| Formula | Symmetry | System | Method | net unpaired spin on all iron atoms combined [electrons] | net unpaired spin on all gallium atoms combined [electrons] | net unpaired spin on all hydrogen atoms combined [electrons] | net unpaired spin on all oxygen atoms combined [electrons] |
|---|---|---|---|---|---|---|---|
| beta-Ga2O3 | C2/m | nearest-neighbor H_i–Fe_Ga pair, charge 0, spin 2, on the Ga site with 6 O at a mean 2.00 Å, about C1 symmetry | DD-PBE0 on HSE06 geometries | 3.71 | 0.02 | 0.00 | 0.27 |